{"compound": "Ga12Zn3Ag", "space_group": "C2/m", "method": "r²SCAN", "mean atoms-in-molecules (AIM) charge on Ag [e]": -0.26, "mean atoms-in-molecules (AIM) charge on Zn [e]": 0.04, "mean atoms-in-molecules (AIM) charge on Ga [e]": 0.01}
{"compound": "GaCaSrGeN", "space_group": "P21/m", "method": "r²SCAN", "mean atoms-in-molecules (AIM) charge on Sr [e]": 1.42, "mean atoms-in-molecules (AIM) charge on Ca [e]": 1.44, "mean atoms-in-molecules (AIM) charge on Ga [e]": 0.30, "mean atoms-in-molecules (AIM) charge on Ge [e]": -1.34, "mean atoms-in-molecules (AIM) charge on N [e]": -1.83}
{"compound": "CuLa3Se6", "space_group": "P21/m", "method": "r2SCAN+rVV10", "mean atoms-in-molecules (AIM) charge on La [e]": 1.83, "mean atoms-in-molecules (AIM) charge on Cu [e]": 0.32, "mean atoms-in-molecules (AIM) charge on Se [e]": -0.97}
{"compound": "InY3Tl4S8", "space_group": "R-3m", "method": "r2SCAN+rVV10", "mean atoms-in-molecules (AIM) charge on Tl [e]": 0.61, "mean atoms-in-molecules (AIM) charge on Y [e]": 2.02, "mean atoms-in-molecules (AIM) charge on In [e]": 1.44, "mean atoms-in-molecules (AIM) charge on S [e]": -1.24}